First-principles data

HSE06 predicts that an O dangling bond (backed by one Si) with Cl in place of the O near the interface of SiO2 on Si0.75Ge0.25(001) strained to Si (a-SiO₂ side of interface 1, d = 5.4 Å) (remark: one site in one model; not checked against measurements) has a passivation energy with atoms taken from or released to Cl₂ and O₂ molecules, EF at mid-gap of Si₀.₇₅Ge₀.₂₅ (negative exothermic) of -0.33 eV.